r2SCAN with HSE06 band edges predicts that interstitial La in BaLa2O4 [Pnma] (remark: further charges may be stable) has an unpaired electron count at charge +3 of 0.00 and an unpaired electron count at charge +2 of 1.